Computed values

Compound & Symmetry & System & Functional & Remark & Result \\
\hline
SiO2 & P41212 & α-cristobalite structure, in shear on (010) along [100], other stresses relaxed & r2SCAN & past the first instability in r2SCAN & lowest phonon frequency (of the zone-centre optical modes, negative if imaginary, at 56% shear strain) 1.42 THz \\
rearranged form of amorphous HfO2 with F, then modified (O replaced by 2 F: 0.8 per nm²) & - & recoil ejection of HfF from the surface, HfF kicked collectively along the outward normal, 2 Hf–O + 5 Hf–F bonds to the surface, Hf depth 1.77 Å below the top atom, cell area 1.19 nm², 0 K & PBEsol on r2SCAN geometries & not checked against measurements; a learned potential made the glass & frozen-atom removal energy (to take neutral HfF far away with every atom frozen) 20.08 eV \\
4H-SiC & - & P at the Si position paired with antisite C on the Si sublattice, 4H polytype, charge 0, spin 1/2, on the quasi-cubic site of Si and the quasi-cubic site of Si, about C1 symmetry, nucleus: Si with 4 C at 1.88 to 1.90 Å, 2.68 Å from the atom with the most spin & HSE06 & this charge is never the stable one; the isotropic part lacks core polarization & isotropic ²⁹Si hyperfine coupling a -41.7 MHz; axial ²⁹Si hyperfine coupling b (A∥ = a + 2b) -2.67 MHz \\
β-Si$_3$N$_4$(10$\bar{1}$0) functionalized with NH$_2$ at 4.5/nm² and NH at 4.5/nm² & - & band of the Si-N stretch of NH bonded to Hf and Si (mixed with the Si-N stretch of NH2 bonded to Si; one mode per cell) at the reacting site after the step N-H* + HfCl4 → N-HfCl3* + HCl, cell area 1.3 nm² & rev-vdW-DF2 & not checked against measurements; the product may have lower forms & infrared intensity (per cell, field normal to the surface) 90 km/mol \\
Si & - & Ni interstitial defect paired with Zn on a lattice site, charge -1, spin 1/2, about Cs symmetry, nucleus: Zn with 4 Si at 2.31 to 2.52 Å and 1 Ni at 2.38 Å, part of the defect, 2.38 Å from the atom with the most spin & HSE06 & the isotropic part lacks core polarization & isotropic ⁶⁷Zn hyperfine coupling a -3.48 MHz; axial ⁶⁷Zn hyperfine coupling b (A∥ = a + 2b) 6.35 MHz \\
dissociation step C2(a) → 2 C(a) on Ni$_2$Al$_3$(10$\bar{1}$1) with an outermost Al layer & - & - & RPBE//rev-vdW-DF2 & not checked against measurements & reaction energy (each species adsorbed separately) -1.27 eV \\
non-crystalline In–Ga–Zn oxide with [In]:[Ga]:[Zn] = 3:2:1 & - & O atom (bonded to 2 In and 1 Ga; 3.03 Å from the defect) at interstitial H (charge -1; as a hydroxyl; nearest metals Ga at 2.3 Å, In at 2.5 Å, Ga at 2.5 Å, In at 2.6 Å and In at 2.9 Å) & r2SCAN & such values missed their lab check; a learned potential made the glass; metals trap two of the electrons, and in HSE06 such forms are almost never as stable as charge +1; includes a lasting rearrangement of the glass & quadrupole coupling C_Q of ¹⁷O 5.30 MHz; field-gradient asymmetry η 0.23 \\
non-crystalline In-Ga oxide of metal composition In:Ga = 1:2 & - & O atom (bonded to 1 In and 2 Ga; 3.02 Å from the defect) at interstitial H (charge +1; as a hydroxyl; nearest metals Ga at 2.4 Å, In at 2.6 Å, In at 2.7 Å, In at 3.0 Å and Ga at 3.1 Å) & r2SCAN & such values missed their lab check; a learned potential made the glass & quadrupole coupling C_Q of ¹⁷O 4.82 MHz; field-gradient asymmetry η 0.67 \\